First-principles data

*CH2CCH(CH2)O → *CH2CH(O)CCH + *H over Ir(100) was studied in harmonic transition-state theory on optB88-vdW//rev-vdW-DF2 (remark: the same calculation in rev-vdW-DF2 missed its lab check on barriers), where its log10 of the forward rate constant in s⁻¹ at 200 °C equals 9.7, its log10 of the forward rate constant in s⁻¹ at 300 °C equals 10.3, its log10 of the forward rate constant in s⁻¹ at 400 °C equals 10.7 and its log10 of the reverse rate coefficient in s⁻¹ per surface site at 300 °C, for unit coverages of the reacting species equals 7.1. Within harmonic transition-state theory on rev-vdW-DF2, the reaction Cu(iPr-amd)* → Cu* + iPr-amd* on Al-terminated θ-CuAl2(001) precovered with 5.5 C2H5 per nm² (1.83 nm² cell, iPr-amd: N,N'-diisopropylacetamidinate) (remark: this method missed its lab check on clean surfaces' barriers; the surface itself rearranges; the layer rearranges into a higher form than its reference, and a lower one may exist; an adsorbed state may be short-lived; may be too fast, as any rise to the separated fragments isn't counted) is found to have a log10 of the forward rate constant in s⁻¹ at 200 °C of 0.7, a log10 of the forward rate constant in s⁻¹ at 300 °C of 2.8 and a log10 of the forward rate constant in s⁻¹ at 400 °C of 4.4. Within harmonic transition-state theory on optB88-vdW//rev-vdW-DF2, the reaction Ni(EtCp)2* → Ni(cyclo[C(CHCH3)CHCHCHCH])(EtCp)* + H* on Al-terminated NiAl(100) (remark: the same calculation in rev-vdW-DF2 missed its lab check on barriers) is found to have a log10 of the forward rate constant in s⁻¹ at 200 °C of 6.1, a log10 of the forward rate constant in s⁻¹ at 300 °C of 7.4, a log10 of the forward rate constant in s⁻¹ at 400 °C of 8.4 and a log10 of the reactive sticking coefficient at 300 °C of 0.0. Within harmonic transition-state theory on optB88-vdW//rev-vdW-DF2, the cleavage of adsorbed BN(C(CH3)(NCH3))(CH3) into surface-bound N,N'-dimethylacetamidinate and B* on the (0001) face of cobalt (Me-amd: N,N'-dimethylacetamidinate) (remark: the same calculation in rev-vdW-DF2 missed its lab check on barriers) is found to have a log10 of the forward rate constant in s⁻¹ at 200 °C of -3.7, a log10 of the forward rate constant in s⁻¹ at 300 °C of -0.9, a log10 of the forward rate constant in s⁻¹ at 400 °C of 1.1 and a log10 of the reverse rate coefficient in s⁻¹ per surface site at 300 °C, for unit coverages of the reacting species of 9.6. Within harmonic transition-state theory on optB88-vdW//rev-vdW-DF2, the reaction SiHF3* → SiHF2* + F* on Si-terminated ZrSi2(021) (axes c < a < b) (remark: the same calculation in rev-vdW-DF2 missed its lab check on barriers; DFT didn't follow the whole path) is found to have a log10 of the forward rate constant in s⁻¹ at 200 °C of 6.4, a log10 of the forward rate constant in s⁻¹ at 300 °C of 7.2, a log10 of the forward rate constant in s⁻¹ at 400 °C of 7.8, a log10 of the reverse rate coefficient in s⁻¹ per surface site at 300 °C, for unit coverages of the reacting species of 2.7 and a log10 of the reactive sticking coefficient at 300 °C of -5.8. Within harmonic transition-state theory on rev-vdW-DF2, the reaction RhCp(CO)2* + H* → Rh(CO)2* + CpH* on Rh(100) (remark: this method missed its lab check on barriers; an adsorbate's ring lies on the surface, and has nearly left its metal; the saddle is only one stage's, and another may be higher; DFT didn't follow the whole path) is found to have a log10 of the forward rate constant in s⁻¹ at 200 °C, per site at unit coverages of 1.7, a log10 of the forward rate constant in s⁻¹ at 300 °C, per site at unit coverages of 3.7 and a log10 of the forward rate constant in s⁻¹ at 400 °C, per site at unit coverages of 5.1. *Ru(CH2CHCHCH2)(CO)3 → *Ru(CH2CHCHCH)(CO)3 + *H over Ru(0001) was studied in harmonic transition-state theory on optB88-vdW//rev-vdW-DF2 (remark: the same calculation in rev-vdW-DF2 missed its lab check on barriers; a ligand is bound by another atom than usual), where its log10 of the forward rate constant in s⁻¹ at 200 °C equals 10.7, its log10 of the forward rate constant in s⁻¹ at 300 °C equals 11.1, its log10 of the forward rate constant in s⁻¹ at 400 °C equals 11.4 and its log10 of the reverse rate coefficient in s⁻¹ per surface site at 300 °C, for unit coverages of the reacting species equals 7.7. the reaction Hhfac* → hfac* + H* on Al/Cu-terminated η2-CuAl(001) (axes b < c < a) (Hhfac: hexafluoroacetylacetone (enol), hfac: hexafluoroacetylacetonate) was studied in harmonic transition-state theory on optB88-vdW//rev-vdW-DF2 (remark: the same calculation in rev-vdW-DF2 missed its lab check on barriers; the surface itself rearranges), where its log10 of the forward rate constant in s⁻¹ at 200 °C equals 8.1, its log10 of the forward rate constant in s⁻¹ at 300 °C equals 9.0, its log10 of the forward rate constant in s⁻¹ at 400 °C equals 9.6, its log10 of the reverse rate coefficient in s⁻¹ per surface site at 300 °C, for unit coverages of the reacting species equals 3.2 and its log10 of the reactive sticking coefficient at 300 °C equals 0.0. the reaction MoBr* + H* → Mo* + HBr* on Si-terminated hexagonal MoSi2(10-11) was studied in harmonic transition-state theory on optB88-vdW//rev-vdW-DF2 (remark: the same calculation in rev-vdW-DF2 missed its lab check on barriers; the saddle is mainly another motion than the bond's breaking), where its log10 of the forward rate constant in s⁻¹ at 200 °C, per site at unit coverages equals -12.1, its log10 of the forward rate constant in s⁻¹ at 300 °C, per site at unit coverages equals -7.5, its log10 of the forward rate constant in s⁻¹ at 400 °C, per site at unit coverages equals -4.2 and its log10 of the reverse rate coefficient in s⁻¹ per surface site at 300 °C, for unit coverages of the reacting species equals 11.1. the reaction Co(iPr-amd)2* → Co(CH3CH(CH3)NC(CH3)NC(CH3)CH3)(iPr-amd)* + H* on Co/Si-terminated CoSi(100) precovered with 0.6 iPr-amd per nm² (1.56 nm² cell, iPr-amd: N,N'-diisopropylacetamidinate) was studied in harmonic transition-state theory on rev-vdW-DF2 (remark: this method missed its lab check on clean surfaces' barriers; an adsorbed state may be short-lived; DFT didn't follow the whole path; may be too fast, as any rise to the separated fragments isn't counted), where its log10 of the forward rate constant in s⁻¹ at 200 °C equals -1.6, its log10 of the forward rate constant in s⁻¹ at 300 °C equals 0.9 and its log10 of the forward rate constant in s⁻¹ at 400 °C equals 2.6. the reaction SiH3CH3* → SiH2CH3* + H* on Si-terminated PtSi(011) (axes b < a < c) precovered with 4.4 PF3 per nm² (simulation cell of 1.58 nm² in the surface plane) was studied in harmonic transition-state theory on RPBE//rev-vdW-DF2 (remark: the layer rearranges into a lower form than its reference; the layer has a lower arrangement that the search missed; counts from the reactant's rearranged layer; the search may have missed a lower arrangement of the layer; the reactant is unbound in this method, so this means little), where its log10 of the forward rate constant in s⁻¹ at 200 °C equals 0.0, its log10 of the forward rate constant in s⁻¹ at 300 °C equals 1.9 and its log10 of the forward rate constant in s⁻¹ at 400 °C equals 3.2. Within harmonic transition-state theory on optB88-vdW//rev-vdW-DF2, the reaction Sc(Me-amd)Cp2* → Sc(Me-amd)(Cp)* + (Cp)* on Al/Sc-terminated Al3Sc(111) precovered with 15.3 Al per nm² (2.03 nm² cell, Me-amd: N,N'-dimethylacetamidinate) (remark: the same calculation in rev-vdW-DF2 missed its lab check on clean surfaces' barriers; the surface itself rearranges; the layer rearranges into a higher form than its reference, and a lower one may exist; the path may rise further; only an estimate, as no saddle converged; may be too fast, as any rise to the separated fragments isn't counted) is found to have a log10 of the forward rate constant in s⁻¹ at 200 °C of 2.6, a log10 of the forward rate constant in s⁻¹ at 300 °C of 4.2, a log10 of the forward rate constant in s⁻¹ at 400 °C of 5.3 and a log10 of the reactive sticking coefficient at 300 °C of -4.0. Within harmonic transition-state theory on r2SCAN+rVV10//rev-vdW-DF2, the reaction Ni(PF3)2* → Ni(PF3)* + PF3* on Ni/Si-terminated NiSi(010) (axes b < a < c) (remark: the same calculation in rev-vdW-DF2 missed its lab check on barriers) is found to have a log10 of the forward rate constant in s⁻¹ at 200 °C of 4.9, a log10 of the forward rate constant in s⁻¹ at 300 °C of 6.3, a log10 of the forward rate constant in s⁻¹ at 400 °C of 7.2 and a log10 of the reverse rate coefficient in s⁻¹ per surface site at 300 °C, for unit coverages of the reacting species of 0.5. the surface dissociation step PH2* + * → PH* + H* on Al/Ru-terminated RuAl(110) was studied in harmonic transition-state theory on RPBE//rev-vdW-DF2 (remark: the saddle is mainly another motion than the bond's breaking), where its log10 of the forward rate constant in s⁻¹ at 200 °C equals 8.8, its log10 of the forward rate constant in s⁻¹ at 300 °C equals 9.6, its log10 of the forward rate constant in s⁻¹ at 400 °C equals 10.1 and its log10 of the reverse rate coefficient in s⁻¹ per surface site at 300 °C, for unit coverages of the reacting species equals 6.5. Within harmonic transition-state theory on optB88-vdW//rev-vdW-DF2, the dissociation of Mo(PF3)3* into Mo(PF3)2* and PF3* on Mo/N-terminated β-Mo2N(001) (remark: the same calculation in rev-vdW-DF2 missed its lab check on barriers; an earlier saddle may be higher; further bonds break past the saddle) is found to have a log10 of the forward rate constant in s⁻¹ at 200 °C of 8.8, a log10 of the forward rate constant in s⁻¹ at 300 °C of 9.4, a log10 of the forward rate constant in s⁻¹ at 400 °C of 9.9 and a log10 of the reverse rate coefficient in s⁻¹ per surface site at 300 °C, for unit coverages of the reacting species of 8.9. Within harmonic transition-state theory on rev-vdW-DF2, the reaction Mo((CH3)3CN)2(N(CH3)2)2* → Mo((CH3)3CN)2(CH3NCH2)(N(CH3)2)* + H* on Mo(110) precovered with 5.7 CH3 per nm² (1.75 nm² cell) (remark: this method missed its lab check on clean surfaces' barriers; getting through the layer probably has a higher barrier; may be too fast, as any rise to the separated fragments isn't counted) is found to have a log10 of the forward rate constant in s⁻¹ at 200 °C of -2.8, a log10 of the forward rate constant in s⁻¹ at 300 °C of -1.3, a log10 of the forward rate constant in s⁻¹ at 400 °C of -0.3 and a log10 of the reactive sticking coefficient at 300 °C, neglecting site blocking by the layer of -13.5. the Langmuir–Hinshelwood reaction of Ta(NH)I3* with H* yielding Ta(NH)I2* and HI* on N-terminated epsilon-TaN(10-11) was studied in harmonic transition-state theory on rev-vdW-DF2 (remark: this method missed its lab check on barriers; a pose with a barely broken bond is lower; the barrier may be far too high, as the path may not begin at the reactant's lowest pose), where its log10 of the forward rate constant in s⁻¹ at 200 °C, per site at unit coverages equals -13.0, its log10 of the forward rate constant in s⁻¹ at 300 °C, per site at unit coverages equals -8.4 and its log10 of the forward rate constant in s⁻¹ at 400 °C, per site at unit coverages equals -5.2. the reaction CH2NH2* → CHNH2* + H* on Al-terminated D023-ZrAl3(110) was studied in harmonic transition-state theory on r2SCAN+rVV10//rev-vdW-DF2 (remark: the same calculation in rev-vdW-DF2 missed its lab check on barriers), where its log10 of the forward rate constant in s⁻¹ at 200 °C equals -1.6, its log10 of the forward rate constant in s⁻¹ at 300 °C equals 0.9, its log10 of the forward rate constant in s⁻¹ at 400 °C equals 2.7 and its log10 of the reverse rate coefficient in s⁻¹ per surface site at 300 °C, for unit coverages of the reacting species equals 7.9. Within harmonic transition-state theory on optB88-vdW//rev-vdW-DF2, Si3H8* dissociation to SiH3SiHSiH3* + H* over Si-precovered, Si-terminated NiSi2(111) (15.6 adatoms/nm²) (simulation cell of 1.15 nm² in the surface plane) (remark: the same calculation in rev-vdW-DF2 missed its lab check on clean surfaces' barriers) is found to have a log10 of the forward rate constant in s⁻¹ at 200 °C of 5.9, a log10 of the forward rate constant in s⁻¹ at 300 °C of 7.1, a log10 of the forward rate constant in s⁻¹ at 400 °C of 8.0 and a log10 of the reactive sticking coefficient at 300 °C of -4.8. the reaction W(C6H6)2* + O* → W(C6H6)* + cyclo[CH(O)CHCHCHCHCH]* on W(110) was studied in harmonic transition-state theory on RPBE//rev-vdW-DF2 (remark: only an estimate, as no saddle converged), where its log10 of the forward rate constant in s⁻¹ at 200 °C, per site at unit coverages equals -9.8, its log10 of the forward rate constant in s⁻¹ at 300 °C, per site at unit coverages equals -5.9 and its log10 of the forward rate constant in s⁻¹ at 400 °C, per site at unit coverages equals -3.2. the reaction TiCpCl3* → Ti(cyclo[CCHCHCHCH])Cl3* + H* on Si-terminated C54-TiSi2(111) precovered with 5.1 I per nm² (simulation cell of 1.36 nm² in the surface plane) was studied in harmonic transition-state theory on rev-vdW-DF2 (remark: this method missed its lab check on clean surfaces' barriers; the barrier may be too high, as the path starts above the reactants' lowest state; the surface itself rearranges; the layer rearranges into a higher form than its reference, and a lower one may exist; may be too fast, as any rise to the separated fragments isn't counted), where its log10 of the forward rate constant in s⁻¹ at 200 °C equals -3.4, its log10 of the forward rate constant in s⁻¹ at 300 °C equals -0.7, its log10 of the forward rate constant in s⁻¹ at 400 °C equals 1.2 and its log10 of the reactive sticking coefficient at 300 °C, neglecting site blocking by the layer equals -13.3. the surface dissociation step HfH(NH)Cl* + * → HfH(NH)* + Cl* on Hf/N-terminated HfN(100) was studied in harmonic transition-state theory on rev-vdW-DF2 (remark: this method missed its lab check on barriers), where its log10 of the forward rate constant in s⁻¹ at 200 °C equals 2.6, its log10 of the forward rate constant in s⁻¹ at 300 °C equals 4.4, its log10 of the forward rate constant in s⁻¹ at 400 °C equals 5.7 and its log10 of the reverse rate coefficient in s⁻¹ per surface site at 300 °C, for unit coverages of the reacting species equals 8.4. Within harmonic transition-state theory on r2SCAN+rVV10//rev-vdW-DF2, the decomposition of adsorbed SiFI2 to adsorbed SiFI and adsorbed I on silicon-terminated HfSi(210) (indexed with b < c < a) (remark: the same calculation in rev-vdW-DF2 missed its lab check on barriers) is found to have a log10 of the forward rate constant in s⁻¹ at 200 °C of 11.5, a log10 of the forward rate constant in s⁻¹ at 300 °C of 11.7, a log10 of the forward rate constant in s⁻¹ at 400 °C of 11.8 and a log10 of the reverse rate coefficient in s⁻¹ per surface site at 300 °C, for unit coverages of the reacting species of 11.5. Within harmonic transition-state theory on RPBE//rev-vdW-DF2, MoCl4* → MoCl3* + Cl* on the Si-terminated Mo5Si3(110) surface (remark: a bond is so stretched that an adsorbate may be little more than its pieces; the path may not begin at the reactant's pose; it probably has a faster way to split) is found to have a log10 of the forward rate constant in s⁻¹ at 200 °C of 12.6, a log10 of the forward rate constant in s⁻¹ at 300 °C of 12.6 and a log10 of the forward rate constant in s⁻¹ at 400 °C of 12.7. Within harmonic transition-state theory on RPBE//rev-vdW-DF2, SiH3SiH* dissociation into SiH3* + SiH* on ScSi(010) with a mixed Sc/Si termination (c < a < b) (remark: the saddle has no imaginary mode on a rigid slab) is found to have a log10 of the forward rate constant in s⁻¹ at 200 °C of 9.3, a log10 of the forward rate constant in s⁻¹ at 300 °C of 9.9, a log10 of the forward rate constant in s⁻¹ at 400 °C of 10.4 and a log10 of the reverse rate coefficient in s⁻¹ per surface site at 300 °C, for unit coverages of the reacting species of 4.4. the reaction Ti(cyclo[CCHCHCHCH])(CH3)2(Cp)* → Ti(CH3)2(Cp)* + cyclo[CCHCHCHCH]* on Si/Ti-terminated Ti5Si3(0001) was studied in harmonic transition-state theory on optB88-vdW//rev-vdW-DF2 (remark: the same calculation in rev-vdW-DF2 missed its lab check on barriers; the program warned about an electronic state; an adsorbate's ring lies on the surface, and has nearly left its metal), where its log10 of the forward rate constant in s⁻¹ at 200 °C equals 0.2, its log10 of the forward rate constant in s⁻¹ at 300 °C equals 2.5 and its log10 of the forward rate constant in s⁻¹ at 400 °C equals 4.1. Within harmonic transition-state theory on rev-vdW-DF2, Br transfer to the surface (MoO2Br2* → MoO2Br* + Br*) on the Si-terminated Mo3Si(110) slab with a preadsorbed H layer of 14.8 atoms nm⁻² (simulation cell of 1.35 nm² in the surface plane) (remark: this method missed its lab check on clean surfaces' barriers; the layer rearranges into a higher form than its reference, and a lower one may exist; the barrier may be too high, as the path starts above the reactants' lowest state; may be too fast, as any rise to the separated fragments isn't counted) is found to have a log10 of the forward rate constant in s⁻¹ at 200 °C of -2.0, a log10 of the forward rate constant in s⁻¹ at 300 °C of 0.7 and a log10 of the forward rate constant in s⁻¹ at 400 °C of 2.5. Within harmonic transition-state theory on rev-vdW-DF2, the reaction PtO(Cp)* → PtO* + (Cp)* on Pt(111) (remark: this method missed its lab check on barriers; an adsorbate's ring lies on the surface, and has nearly left its metal) is found to have a log10 of the forward rate constant in s⁻¹ at 200 °C of 6.2, a log10 of the forward rate constant in s⁻¹ at 300 °C of 7.4 and a log10 of the forward rate constant in s⁻¹ at 400 °C of 8.3. AlF3* → AlF2* + F* on the Al-terminated Ni2Al3(10-11) surface was studied in harmonic transition-state theory on rev-vdW-DF2 (remark: this method missed its lab check on barriers), where its log10 of the forward rate constant in s⁻¹ at 200 °C equals 5.0, its log10 of the forward rate constant in s⁻¹ at 300 °C equals 6.4, its log10 of the forward rate constant in s⁻¹ at 400 °C equals 7.5, its log10 of the reverse rate coefficient in s⁻¹ per surface site at 300 °C, for unit coverages of the reacting species equals 9.1 and its log10 of the reactive sticking coefficient at 300 °C equals 0.0. HI(ad) → H(ad) + I(ad) on the Si-terminated NbSi2(10-12) slab pre-dosed with 7.8 F per nm² (simulation cell of 1.53 nm² in the surface plane) was studied in harmonic transition-state theory on r2SCAN+rVV10//rev-vdW-DF2 (remark: the same calculation in rev-vdW-DF2 missed its lab check on clean surfaces' barriers; the surface itself rearranges; the layer rearranges into a lower form than its reference; the layer has a lower arrangement that the search missed; the barrier may be too high, as the path starts above the reactants' lowest state; counts from the reactant's rearranged layer; the top may be too high, as its layer is in a higher form than the reactant's), where its log10 of the forward rate constant in s⁻¹ at 200 °C equals 3.8, its log10 of the forward rate constant in s⁻¹ at 300 °C equals 5.4 and its log10 of the forward rate constant in s⁻¹ at 400 °C equals 6.5. Within harmonic transition-state theory on r2SCAN+rVV10//rev-vdW-DF2, *CH3CHOH → *CH3CHO + *H over Ni(111) (remark: the same calculation in rev-vdW-DF2 missed its lab check on barriers) is found to have a log10 of the forward rate constant in s⁻¹ at 200 °C of 6.7, a log10 of the forward rate constant in s⁻¹ at 300 °C of 7.8, a log10 of the forward rate constant in s⁻¹ at 400 °C of 8.7 and a log10 of the reverse rate coefficient in s⁻¹ per surface site at 300 °C, for unit coverages of the reacting species of 1.6. Within harmonic transition-state theory on rev-vdW-DF2, the reaction Ti(CH3)2Cp2* + H* → Ti(CH3)Cp2* + CH4* on N/Ti-terminated TiN(100) (remark: this method missed its lab check on barriers) is found to have a log10 of the forward rate constant in s⁻¹ at 200 °C, per site at unit coverages of 3.2, a log10 of the forward rate constant in s⁻¹ at 300 °C, per site at unit coverages of 4.8, a log10 of the forward rate constant in s⁻¹ at 400 °C, per site at unit coverages of 6.0 and a log10 of the reverse rate coefficient in s⁻¹ per surface site at 300 °C, for unit coverages of the reacting species of -8.9.